Calculated properties

ordered Cd$_{0.25}$Hg$_{0.25}$Zn$_{0.5}$Te (Pmm2, no. 25), neutral vacant zinc site (VZn), 32 atoms/cell by DFT-HSE06 → calculated max. energy gap near E$_{F}$ 1.340 eV, calculated energy of the lowest unoccupied state relative to the highest occupied state 0.000 eV
ordered RuGe$_{0.5}$Si$_{0.5}$ (Fm-3m, no. 225) by DFT-r2SCAN → DOS within ~0.4 eV of E$_{F}$ 0.172 states/eV per atom
ordered Mg$_{0.2}$Cd$_{0.8}$S(100) slab (I-4m2, no. 119), 8.2 Å thin film by DFT-r2SCAN → ionization energy 6.31 eV
Sc-Ir-Cu compound Sc$_{3}$Ir$_{2}$Cu (Cmmm, no. 65), neutral vacant iridium site (VIr), 24-atom supercell, referenced to the pure elements by r2SCAN+SOC (remark: doubtful: it includes the strain energy of another functional's geometry) → formation energy 2.23 eV
cesium rubidium rhodium oxide Cs$_{2}$Rb$_{2}$RhO$_{4}$ (Cm, no. 8) by M06-SX (remark: doubtful: it includes the strain energy of another functional's geometry) → enthalpy of mixing ΔH$_{mix}$ from the C2/m end members Cs$_{4}$RhO$_{4}$ and Rb$_{4}$RhO$_{4}$ 11.08 meV/atom
In$_{2}$Al$_{5}$P$_{3}$Sb$_{4}$ (Cm, no. 8) by DFT-r2SCAN → unit-cell edge length a 7.332 angstrom, cell parameter along the b axis 4.233 angstrom, c lattice constant 24.43 angstrom
Sr$_{3}$AsBi(100) slab (Pmmn, no. 59), 9.6 Å thin film by DFT-HSE06 → calculated band-gap energy 0.75 eV
Ta-Ni compound TaNi$_{5}$ (Cmmm, no. 65), (100) facet, 3.6 Å thin film by DFT-r2SCAN → DOS within ~0.2 eV of E$_{F}$ 1.048 states/eV per atom
V-Zn-Cd-Ga compound VZnCd$_{2}$Ga$_{3}$ (C2/m, no. 12) by DFT-HSE06 (remark: doubtful: the cell and its end members may not have kept one structure) → enthalpy of mixing ΔH$_{mix}$ from the R-3m end members VZn$_{3}$Ga$_{3}$ and VCd$_{3}$Ga$_{3}$ 10.05 meV/atom
Ga4SnSb2Se (I-42m), Te substituting for Sb, 1 in 8 by AM05 (remark: doubtful: it includes the strain energy of another functional's geometry) → substitution energy 0.02 eV
Sc-Ru-Co-Ga compound Sc$_{3}$RuCoGa$_{4}$ (P3, no. 143) by HSE12s → DOS within ~0.4 eV of E$_{F}$ 0.390 states/eV per atom
Mg-Pd-Bi compound Mg$_{4}$PdBi (C2/c, no. 15), (001) facet, 5.3 Å thin film by r2SCAN+SOC → WF 3.90 eV